HSE06@PBE predicts that GaAlN2 (100) (space group Pmn2_1, orthorhombic) (4.7 Å film) has an electron affinity of 3.45 eV.

PBE predicts that a neutral V_W center (site 1 of 3) in TaW3N4 (space group C2, monoclinic) (24-atom cell, from the pure elements) has a formation energy of -2.62 eV.

LDA predicts that ZrTiN (space group Cmmm, orthorhombic) has a calculated band gap of 0.00 eV.

PBE gives the (101) surface of PdPb2 (space group I4/mcm) (4.5 Å film) (remark: doubtful) a density of states within about 0.2 eV of the Fermi level of 0.483 states/eV per atom.

AM05 gives Bi2SeSI2 (space group Pmc2_1, orthorhombic) (remark: doubtful: it relaxed to a cell whose proportions differ from the given one's by over 8%) a formation energy of -0.45 eV/atom.

In the lab, SiO2 (amorphous) shows a mean surface energy of 0.27 J/m² (surface enthalpy). PET-OMat-S (machine-learned potential) gives the (110) surface of β-cristobalite SiO2 (space group I-42d) (7.1 Å film) a surface energy of 1.90 J/m2.

PBE gives Ca2P (11-20) (space group R-3m, rhombohedral) (14.6 Å film) a work function of 2.94 eV.

PBE gives an isolated sheet of molybdenum diselenide (MoSe2) an ionization potential of 5.33 eV.